At the DD-PBE0 on HSE06 geometries level, a Mo-on-Al substitution (MoAl) in sapphire (aluminum(III) oxide) (charge +2, spin 1/2, about C1 symmetry, nucleus: Al with 6 O at 1.83 to 2.00 Å, 3.58 Å from the atom with the most spin) (remark: the isotropic part lacks core polarization) shows an isotropic component of the aluminum-27 hyperfine interaction of 10.9 MHz and a ²⁷Al dipolar hyperfine coupling b (A∥ = a_iso + 2b) of 1.41 MHz.
According to DD-PBE0 on HSE06 geometries, the Si-Ti pair (SiAl–TiAl) in w-aluminium nitride (charge -1, spin 3/2, about C1 symmetry, nucleus: Al with 4 N at 1.85 to 1.91 Å, 5.24 Å from the atom with the most spin) (remark: the isotropic part lacks core polarization) has an isotropic component of the aluminum-27 hyperfine interaction of 18.2 MHz and a ²⁷Al dipolar hyperfine coupling b (A∥ = a_iso + 2b) of 0.82 MHz.